Simulation summary

Compound; Symmetry; Functional; Remark; E_form [eV/atom]
InGa₅N₃As₃; Pmm2, no. 25; SevenNet-0 (machine-learned potential); -; -0.11
W₂AlC; P6₃/mmc, no. 194; PET-MAD-S 1.6 (machine-learned potential); -; 0.01
Hf2PdPtGe2; Pmc21; PBEsol; -; -0.94
TiAlBr₆; R3̄, no. 148; r²SCAN+D3(BJ); -; -1.42
PbSn2ZnTe4; P4mm; SOGGA; -; -0.21
Ag6BiSbS4Se4; P1; LDA; doubtful: it includes the strain energy of another functional's geometry; -0.01
C10H10AgN2S8; P-1; LDA; doubtful: it includes the strain energy of another functional's geometry; -0.02
Pt₈Cu; I4/mmm, no. 139; LDA; doubtful: it includes the strain energy of another functional's geometry; -0.02
Ba₂ZnGa; Imm2, no. 44; PBEsol; -; -0.26
Cd₃Hg₃S₄Te₂; P3m1, no. 156; PBEsol+D3(BJ); doubtful: it includes the strain energy of another functional's geometry; -0.32
Pb₃ZnSSe₃; Cm, no. 8; rSCAN; doubtful: it includes the strain energy of another functional's geometry; -0.64
Zr4C2AsSe; P-6m2; HSE06; -; -1.28
CrFe5Tl2; I4/mmm; PBEsol; -; 0.40
Ca3MgZn2N2As2; Pm; r²SCAN+D4; doubtful: it includes the strain energy of another functional's geometry; -0.92
Sr₂PdPt₅Al₄; Cmmm, no. 65; PBEsol; -; -0.99
AgCo4; I4/m; BEEF-vdW; doubtful: it includes the strain energy of another functional's geometry; 0.32